The point defect Pt_Mg in MgO (magnesia) (charge -1, spin 1/2, about D4h symmetry, nucleus: Mg with 6 O at 2.09 to 2.13 Å, 2.95 Å from the atom with the most spin, mean of 4 alike) was studied in PBEsol on HSE06 geometries (remark: the isotropic part lacks core polarization), where its isotropic hyperfine constant a(²⁵Mg) equals 0.66 MHz and its ²⁵Mg axial hyperfine parameter b (A∥ = a + 2b) equals -0.13 MHz.